First-principles data

[r²SCAN+rVV10] (110) GaTe4Tl3 surface (I-42m): γ_surf = 0.32 J m-2
[r²SCAN+rVV10] NaOH·H2O (Pbca): average volume per atom = 8.5 Å³ per atom
[DFT (r2SCAN)] La11Se8S8 (P-4), (121) surface: E_ad (intact NH3, r2SCAN) = -1.19 eV
[DFT (r2SCAN)] (0001) LiO2Zr2 surface (R-3m): workfunction = 1.33 eV